First-principles data

Calculations on δ-WN with r²SCAN (remark: without LO-TO splitting) yield a highest phonon wavenumber at q = 0 (without LO–TO splitting) of 478 cm^-1.
Calculations on B1 NbC with SevenNet-0 (machine-learned potential) (remark: without LO-TO splitting) yield a highest phonon wavenumber at q = 0 (without LO–TO splitting) of 383 cm^-1. As measured, NbC (Fm-3m) has a zone-centre TO phonon of 17 THz (zone-centre optical mode, TO and LO not distinguished).
With optB88-vdW, we obtain for Y3InC [Pm-3m] (remark: without LO-TO splitting) a highest phonon wavenumber at q = 0 (without LO–TO splitting) of 315 cm^-1.
With MACE-MPA-0 (machine-learned potential), we obtain for AgAlMn2O6 [P4/mmm] (remark: without LO-TO splitting) a highest phonon wavenumber at q = 0 (without LO–TO splitting) of 678 cm^-1.